First-principles data

* BaSrTaNbO₆ (F4̄3m, no. 216): PBEsol electronic density of states near the Fermi level (within about 0.4 eV) 0.249 states/eV per atom, maximum phonon frequency at Γ (simulation cell) 756.0 1/cm, Hill-averaged shear modulus GH 94.33 GPa, Hill-averaged Young's modulus 242.5 GPa, Poisson's ratio (Hill) 0.286, aggregate compressional wave velocity VP 6.526 km/s
* Ba₅ZnIn₂, (010) film, roughly 7 angstroms thick, using the ordered phase's crystallographic axes: MS0 electronic density of states near the Fermi level (within about 0.2 eV) 0.810 states/eV per atom
* FeB₄ (101̄0) (P6₃/mmc, no. 194), t_film = 4.9 Å: PBEsol surface energy σ 2.30 J/m2
* ZrAuCu (P6̄m2, no. 187), palladium incorporated on the gold sublattice, with 11.1% palladium: PBEsol electronic density of states near the Fermi level (within about 0.4 eV) 0.646 states/eV per atom
* MgPdAu6 (Fmmm), (110) surface, 9.3 Å film: HSE06 electronic density of states near the Fermi level (within about 0.2 eV) 0.291 states/eV per atom
* Fe₃B (010) (Pnma, no. 62), t_film = 9.8 Å: PBEsol electronic density of states near the Fermi level (within about 0.2 eV) 0.869 states/eV per atom, degree of spin polarisation around EF -14.53 %, largest local magnetic moment (spin contribution) 2.476 μ_B
* SnPtS₃Te (Cm, no. 8), arsenic incorporated on the tellurium sublattice (site 1 of 2), substituted fraction x = 1/4: r2SCAN+D3(BJ) lattice constant a 25.06 Å, b lattice parameter 3.607 Å, cell length c 6.406 Å, doped-site bond distance d_avg, averaged over the 3 nearest neighbours 2.518 Å, lattice volume change on a per-atom basis -1.646 %
* Pt₃TeS₂Se₃ (Cm, no. 8), sheet, N = 3 layers: HSE12 calculated lowest direct bandgap 0.879 eV
* Ga₄Al₂P₃As₃ (P4̄m2, no. 115), selenium incorporated on the phosphorus sublattice (next to 4 Ga), with 16.7% selenium: SCAN calculated largest gap near EF 1.417 eV, calculated HOMO-LUMO gap 0.000 eV
* Mn2Ga2Si (P-3m1), (0001) surface, 14.9 Å film: MS-B86bl work function Φ 4.32 eV
* In₂Te, (110) film, approx. thickness 12 Å, Au instead of the outermost In: LDA work function Φ 4.54 eV
* HfTa₂AlC₂ (P6₃/mmc, no. 194), titanium incorporated on the hafnium sublattice, with 12.5% titanium: PBEsol electronic density of states near the Fermi level (within about 0.4 eV) 0.281 states/eV per atom
* InAlSb₂ (R3m, no. 160), silicon incorporated on the aluminum sublattice (site 2 of 2), substituted fraction x = 1/8: rVV10 (remark: doubtful: it includes the strain energy of another functional's geometry) substitutional energy 1.32 eV
* Pd₂CuAs (Fm3̄m, no. 225), neutral palladium-on-arsenic antisite defect, 32 atoms per supercell: WC electronic density of states near the Fermi level (within about 0.4 eV) 0.510 states/eV per atom
* Ti₃MoCo₂ (101) (P4/mmm, no. 123), t_film = 11.4 Å: HSE06 electronic density of states near the Fermi level (within about 0.2 eV) 0.545 states/eV per atom
* Sr₂Ca₂Bi₂S (100) (I4/mmm, no. 139), t_film = 5.2 Å: r2SCAN+SOC (remark: doubtful: it includes the strain energy of another functional's geometry) surface energy σ 0.48 J/m2
* Sc₃Hf₂Sb₃ (P6₃/mcm, no. 193), bismuth incorporated on the antimony sublattice, substituted fraction x = 1/12: PBEsol substitutional energy 0.82 eV
* Mo₃CoNi₂Si₃ (010) (Imm2, no. 44), t_film = 4.0 Å: LDA (remark: doubtful: it includes the strain energy of another functional's geometry) surface energy σ 2.35 J/m2
* MnFe₂Ni (R3̄m, no. 166): r²SCAN (remark: doubtful) incompressibility 151 GPa
* Ba₄GeP (P4/mmm, no. 123): HSE06 (remark: doubtful: the average over energy may be far from the value at the Fermi level itself, and can even change the other way) electronic density of states near the Fermi level (within about 0.4 eV) 0.462 states/eV per atom
* B₄NP₂As (010) (Cm, no. 8), t_film = 6.1 Å: HSE06 calculated lowest direct bandgap 2.166 eV
* CaLaFe2O6 (R32), neutral Fe vacancy, 40-atom cell: BEEF-vdW (remark: doubtful) electronic density of states near the Fermi level (within about 0.4 eV) 0.296 states/eV per atom, degree of spin polarisation around EF -43.30 %
* HfZrNb₂Sn₂ (100) (I4mm, no. 107), t_film = 8.0 Å: HSE06 work function Φ 4.27 eV
* SnGe2SiSe4S4 (P2): PET-OMat-S (machine-learned potential) formation energy from the elements -0.36 eV atom⁻¹
* In₂Ga₃As₄Sb (Cm, no. 8), neutral missing gallium atom (next to 2 As and 2 Sb), 30 atoms per supercell: LDA calculated HOMO-LUMO gap 0.000 eV
* SnPt3S4Se4 (P3m1), neutral S-on-Pt antisite (site 2 of 3), 48-atom cell, from the pure elements: HSE06+D3(BJ) (remark: doubtful: it includes the strain energy of another functional's geometry) formation energy E_f 2.52 eV
* PdNi₂Au₃Sn₆ (101̄0) (P3̄m1, no. 164), t_film = 10.7 Å: HSEsol (remark: doubtful: it includes the strain energy of another functional's geometry) surface energy σ 1.03 J/m2
* TaGeTe₄ (Cmc2₁, no. 36), sheet, 1 ML: r2SCAN+D3(BJ) formation energy from the elements -0.12 eV atom⁻¹
* Ti₅Nb₃C₂N₆ (Pm, no. 6), antimony incorporated on the niobium sublattice (next to 1 C and 5 N), substituted fraction x = 1/6: PBEsol substitutional energy 6.31 eV
* Ta₂Nb₄Si₅ (C2/c, no. 15), hafnium incorporated on the tantalum sublattice, substituted fraction x = 1/8: HSE06 (remark: doubtful: it includes the strain energy of another functional's geometry) substitutional energy 0.14 eV
* TiNb₅Mo₄Co₂ (I4mm, no. 107): SevenNet-0 (machine-learned potential) formation energy from the elements -0.20 eV atom⁻¹
* NaFeSe₂O₈ (C2/m, no. 12): AK13 cell spin magnetic moment 15 μ_B, largest local magnetic moment (spin contribution) 4.160 μ_B